{"formula": "missing O atom with 2 H atoms added, near the boundary of amorphous Al₂O₃ on amorphous InGaZnO₄", "case": "depth in a-InGaZnO₄ = 2.4 Å, relative to interface 1", "xc": "DFT-HSE06", "remark": "one site in one model; a nearby site is lower; a lower state of another sort isn't counted; a lower structure may be missing; not checked against measurements", "E_bind(2 H) referenced to free atoms, positive for binding, q = +2 for both initial and final states [eV]": 6.11, "E_bind(2 H) referenced to free atoms, positive for binding, at E_F = E_C of a-InGaZnO₄ [eV]": 6.11}